DFT results

According to PBEsol on r²SCAN+rVV10 geometries, an unsupported (111) thin film of brookite-phase TiO2 with 3 cation layers (indexed with a = 9.2 Å, b = 5.4 Å, c = 5.1 Å, no adsorbates) (remark: not checked against measurements; these methods wrongly put other TiO2 phases below rutile) has a total energy minus that of the bulk rutile (P42/mnm) phase of 294.7 meV per cation and a relative energy of the corresponding bulk phase (bulk rutile, P42/mnm, taken as zero) of -41.9 meV per cation.